- C28H10F8Te4 (P2_1/c, monoclinic): HSE06+D3 calculated band gap E_g 1.85 eV
- alpha-B, uniaxially strained by -0.8% along [11-20]: DFT-PBEsol calculated band gap E_g 1.26 eV; vs observed: unstrained B (phase not stated): band gap 1.5 eV (300 K)
- Ti3AlN2 (P63/mmc): DFT (LDA) calculated band gap E_g 0.00 eV
- ordered GaSe0.25S0.75 (C2/m, monoclinic), C2/m ordered phase, 44% dissimilar pairs: GW (G₀W₀@r2SCAN) calculated band gap E_g 2.71 eV
- Hf1 S6 Sn1 Zr1 (P3m1, trigonal): PBEsol0 calculated band gap E_g 2.37 eV
- ordered Mg0.5Zn0.5Ge0.5Si0.5As2 (I-4, tetragonal), uniaxially strained by -1.2% along [110]: hybrid DFT (HSE06) calculated band gap E_g 1.79 eV
- Pt1 S3 Se3 Sn2 (P3m1, trigonal): TPSSh calculated band gap E_g 0.90 eV
- Mg4 Se5 Y1 (I4/mmm, tetragonal), lattice fixed to that of Mg4ScSe5: hybrid DFT (HSE06) calculated band gap E_g 0.00 eV
- Bi1 Cs2 I6 In1 (Fm-3m, cubic), -1.5% equibiaxial strain in (111): hybrid DFT (HSE06) calculated band gap E_g 0.86 eV
- ordered TaGa0.75Al0.25 (Pmm2, orthorhombic), uniaxially strained by +1.5% along [001]: hybrid DFT (HSE06) calculated band gap E_g 0.00 eV
- Co6 Ni1 Ta2 V2 (P3m1, trigonal), -1.5% equibiaxial strain in (0001): HSEsol calculated band gap E_g 0.00 eV
- Au2 Nb1 (P6/mmm, hexagonal), +1% equibiaxial strain in (0001): hybrid DFT (HSE06) calculated band gap E_g 0.00 eV
- Hf1 S3 Te3 Zr2 (Cm, monoclinic), at a pressure of 6 GPa: rev-vdW-DF2 calculated band gap E_g 0.00 eV
- Al2 Ge1 La2 Pb3 (P3m1, trigonal), +1.6% strain along [11-20], no Poisson relaxation: DFT (r2SCAN) calculated band gap E_g 0.00 eV
- CTe2 (Pbcn), +0.8% biaxial strain in the (001) plane: HSEsol calculated band gap E_g 1.61 eV
- Ag4 Au3 Mg2 (C2/m, monoclinic), at a pressure of 5 GPa: WC calculated band gap E_g 0.00 eV